Calculations on PdPtIn2 [Fm-3m, no. 225] (cell parameters taken from PdNiIn2) with HSE12s yield a lowest ω_opt(Γ) (< 0 if imaginary) of 108.8 cm^-1. With DFT-PBEsol, we obtain for Sr2In2Si2PN5 [P1, no. 1] a CBM effective mass of 0.30 m_e. Calculations on Mg2YAs2 [P-3m1, no. 164] with AM05 yield a lowest ω_opt(Γ) (< 0 if imaginary) of 126.2 cm^-1. With DFT-HSE06, we obtain for BaMgAsCl [P4/nmm, no. 129] a CBM effective mass of 0.32 m_e.